According to DFT (r2SCAN), the Si(111)/CoSi2 interface, with Y segregated at the interface has a specific interface energy γ_i of 0.42 J/m2.

According to DFT (r2SCAN), Nb3Sb on AlN(0001) has a specific interface energy γ_i of 2.40 J/m2.